DFT results

Within r²SCAN, ScHfAl in I4mm is found to have an average Bader volume of Sc of 13.1 Å3, an average Bader volume of Hf of 24.0 Å3 and an average Bader volume of Al of 24.3 Å3.